First-principles data

crystal, space group, system, theory, remark, "effective energy of formation of the defect at 300 °C, stoichiometric crystal [eV]"
Al3Zr, Pm-3m, interstitial Zr, RPBE, not checked against measurements, 3.15